DFT results

* Mg2ZrPt3 (P4/mmm, tetragonal): DFT (r2SCAN) volume 16 Å³ per atom